When Ba on Hf's site next to a vacancy of O in monoclinic HfO2 (P21/c) (on the O site with 3 Hf neighbours at a mean 2.08 Å, net spin 1 μB at charge -1 and 0 μB at charge -2) is calculated with DFT (r2SCAN) (remark: such barriers missed their lab check, and real ones can be far lower), the electron capture barrier Eb (classical, CCD, initial charge state q = -1) is 0.13 eV and the non-radiative electron-capture barrier by Marcus theory, starting from charge state -1 is 0.13 eV.